{"compound": "monoclinic HfO2", "space_group": "P2_1/c, no. 14", "system": "N–Ca defect pair (NO–CaHf), charge +1, spin 1, on the O site with 3 Hf at a mean 2.08 Å, about C1 symmetry, nucleus: O with 3 Hf at 2.07 to 2.12 Å, 2.55 Å from the atom with the most spin", "method": "PBEsol on HSE06 geometries", "¹⁷O Fermi contact term [MHz]": -7.79, "A_dip(¹⁷O) (A∥ = A_iso + 2A_dip) [MHz]": -6.28, "¹⁷O quadrupole coupling constant [MHz]": -0.86, "Voronoi spin population of the atom [electrons]": 0.078}
{"compound": "corundum (Al2O3)", "system": "Y–La defect pair (YAl–LaAl), charge -1, spin 1/2, about C1 symmetry, nucleus: O with 3 Al at 1.80 to 2.00 Å and 1 La at 2.43 Å, 3.09 Å from the atom with the most spin", "method": "HSE06", "¹⁷O Fermi contact term [MHz]": -58.3, "A_dip(¹⁷O) (A∥ = A_iso + 2A_dip) [MHz]": -3.59, "¹⁷O quadrupole coupling constant [MHz]": 3.70, "electric field gradient asymmetry parameter": 0.57, "Voronoi spin population of the atom [electrons]": 0.063, "s-projected spin magnetization within the atom's PAW sphere [electrons]": 0.006}
{"compound": "baddeleyite (O2Zr)", "system": "vacancy–Mg defect pair (VO–MgZr), charge -1, spin 1/2, on the O site with 3 Zr at a mean 2.09 Å, about C1 symmetry, nucleus: O with 4 Zr at 2.16 to 2.28 Å, 2.23 Å from the atom with the most spin", "method": "r2SCAN on HSE06 geometries", "remark": "in a test radical the isotropic part was over 25% off the all-electron value", "¹⁷O Fermi contact term [MHz]": -7.81, "A_dip(¹⁷O) (A∥ = A_iso + 2A_dip) [MHz]": -1.59}